Simulation summary

amorphous form of InGaZnO₄, In atom (bonded to 5 O; 3.89 Å from the defect) at an O vacancy (charge +2; the missing O was bonded to 2 In and 1 Zn; nearest metals In at 1.9 Å, In at 2.3 Å, Zn at 2.4 Å, Ga at 3.4 Å and Ga at 3.5 Å) | LAK on r2SCAN geometries (remark: such values missed their lab check, which had only other elements; a learned potential made the glass; includes a lasting rearrangement of the glass) | C_Q(¹¹⁵In): 122 MHz